{"compound": "α-cristobalite SiO2(101) with 4.9 single silanols per nm²", "system": "band of the C-C stretch of CH3 bonded to C (mixed with the wag of CH2 bonded to C and Si; one mode per cell) at the reacting site after the step O-H* + Si(nPr)Cl3 → O-Si(nPr)Cl2* + HCl, 1.6 nm² cell", "method": "r2SCAN+rVV10", "remark": "the product may have lower forms", "average length of the bonds undergoing the stretching vibration [Å]": 1.523, "longitudinal interatomic force constant (Cartesian IFC) of the bond [eV/Å²]": 18.4, "portion of the band attributable to the stated motion [%]": 57}
{"compound": "otherwise H-terminated Si(110)", "system": "band of the symmetric Si-Cl stretch of Cl bonded to Si (one mode per cell) at the reacting site after the step SiH2Cl2(g) → SiHCl2* + H* (at two bonded surface atoms (bare Ge and bare Ge)), 1.3 nm² cell", "method": "PBEsol", "remark": "the product may have lower forms", "average length of the bonds undergoing the stretching vibration [Å]": 2.062}
{"compound": "NH2/NH-terminated β-Si3N4(10-10) (4.5 NH2 nm⁻², 4.5 NH nm⁻²)", "system": "band of the antisymmetric N-H stretch of hydrogen-bonded NH2 bonded to Si (6 modes per cell), 1.3 nm² cell", "method": "PBEsol", "average length of the bonds undergoing the stretching vibration [Å]": 1.027}